crystal & functional & valence offset (film less substrate) [eV] & conduction offset (film less substrate) [eV] \\
\hline
LiF(100)/MgSe(100) heterointerface & r2SCAN+rVV10 with HSE06 band edges & -5.64 & 3.67 \\